Calculated properties

LDA predicts that a sheet of InGaSeTe (R3m) (1 layer) has a cleavage energy Ecl of 0.17 J/m2.
MACE-MPA-0+D3(BJ) (machine-learned potential) gives monoclinic Hf₃Zr₂S₁₀ (hafnium zirconium sulfide) (No. 12) a shear modulus (VRH average) of 25.24 GPa and an isotropic Young's modulus in the Voigt–Reuss–Hill (VRH) scheme of 64.28 GPa.
LDA predicts that S substituting for I in a sheet of ZnI2 (1 in 24) has a CBM depth below vacuum of 5.78 eV.
PBEsol predicts that WIrO4 (P-421m) has a N(E) within ~0.4 eV of EF of 0.458 states/eV per atom.
r2SCAN gives the (1 0 0) surface of monoclinic In₆Al intermetallic (No. 12) (5.8 Å thick film) a surface energy per unit area of 0.35 J/m2.
r2SCAN predicts that a Zn atom occupying an Al lattice site (6-fold site) in orthorhombic Al₂SiO₅ (No. 58) (substituted fraction x = 1/8) has a total spin magnetic moment of the cell of 0.999 μ_B and a max. atomic spin moment ms of 0.238 μ_B.
LAK gives monoclinic Mg₂ZnCd₃O₆ (magnesium zinc cadmium oxide) (No. 8) an electron effective mass of 0.23 m_e.
rev-vdW-DF2 gives a 2D slab of rhombohedral SnSb₂Te₄ (No. 166) (number of layers: 1) a CBM depth below vacuum of 4.44 eV.
r2SCAN predicts that a N atom occupying an O lattice site (3-fold site) in ferroelectric orthorhombic ZrO₂ (dopant: N, 12.5%) (remark: doubtful) has a max. atomic spin moment ms of 0.562 μ_B.
r2SCAN+D4 gives a sheet of In2SeS (R3m) (1 layer) (remark: doubtful) a CBM depth below vacuum of 4.40 eV.
GFN1-xTB (tight binding) predicts that a neutral Si vacancy (next to 1 Ge and 3 Si) in trigonal Si₄Ge₃Sn (No. 156) (32-atom simulation cell) has a N(E) within ~0.4 eV of EF of 0.332 states/eV per atom.
PBEsol gives In3As2P (Cmc21) a ΔEf of -0.19 eV atom⁻¹.
r2SCAN predicts that a (100)-oriented film of ThNi intermetallic (about 14 Å thick, with zirconium in place of the outermost thorium) has a calculated bandgap energy of 0.00 eV.
LDA predicts that a 2D slab of orthorhombic MoVS₄ (molybdenum vanadium sulfide) (No. 51) (number of layers: 2) has a N(E) within ~0.2 eV of EF of 0.508 states/eV per atom.
LDA gives the (0 0 1) surface of rutile-type MoO₂ (5.4 Å thick film) (remark: doubtful) a mean nearest-neighbour distance of 1.873 Å and a shortest interatomic contact of 1.861 Å.
PBEsol gives the (1 1 0) surface of cubic MnS (manganese sulfide) (No. 225) (10.1 Å thick film) (remark: doubtful: it includes the strain energy of another functional's geometry) a surface energy per unit area of 1.03 J/m2.
PBEsol gives the (1 1 0) surface of GaSb (gallium antimonide) (4.3 Å thick film) a surface energy per unit area of 0.47 J/m2.
PBE predicts that rhombohedral La₂BiAlO₆ (lanthanum bismuth aluminum oxide) (No. 148) has a directionally averaged hole effective mass (harmonic mean) of 2.019 m_e.
HSE06 predicts that the (112̄0) surface of rhombohedral MgZnO₂ (magnesium zinc oxide) (No. 160) (6.5 Å thick film) has a CBM depth below vacuum of 3.00 eV.
MACE-MPA-0 (machine-learned potential) gives a neutral Si vacancy (site 1 of 2) in SnSi5C6 (P31m) (36-atom cell, from the pure elements) an E_f of 5.84 eV.
PBEsol gives InCo3BiS2 (R-3m) a cell length a of 5.348 Å and a c-axis lattice parameter of 13.23 Å.
PET-OMat-S (machine-learned potential) gives a 2D slab of HfZrTa₂Se₈ (hafnium zirconium tantalum selenide) an average in-plane Young's modulus Y2D of 72.89 N/m and a ΔE_mix vs. isostructural 2D HfTaSe₄ and 2D ZrTaSe₄ of 0.043 meV/atom.
HSE06@PBE gives a sheet of HfSnSe4 (C2/m) (1 layer) a calculated bandgap energy of 1.32 eV.
LDA predicts that the (112̄0) surface of rhombohedral Pb₂SSe (No. 160) (6.3 Å thick film) has a mean nearest-neighbour distance of 2.676 Å, a film thickness measured between the outermost atomic centers of 4.169 Å and a shortest interatomic contact of 2.519 Å.